Calculated properties

Calculations on Al3PtMn2 [Pmmm] (spins up-up-down-down) with GGA-PBEsol yield a lattice parameter a of 3.204 angstrom, a lattice constant b of 2.827 angstrom, a unit cell dimension c of 8.576 angstrom, a density of 8.250 g/cc and a mean distance to the closest neighbouring atom of 2.550 angstrom.
Calculations on Ag6TeO6 (silver orthotellurate) [R-3] with r2SCAN meta-GGA yield a mean atomic volume of 14 Å3/atom.
Calculations on SnCl3Br [Pmn21] (at 0.5 GPa) with HSE06+D3 yield a maximum distance from Cl to its first-shell neighbors of 2.293 angstrom.
Calculations on Ge7C [Pmm2] (+3% biaxial strain in the (010) plane, other dimensions held) with r2SCAN meta-GGA yield a density of states within about 0.2 eV of the Fermi energy of 0.061 states/eV per atom, an energy difference ΔE with respect to the unstrained lattice of 20.51 meV per atom and an average of the two in-plane principal stresses (tension taken as positive) of 5.336 GPa.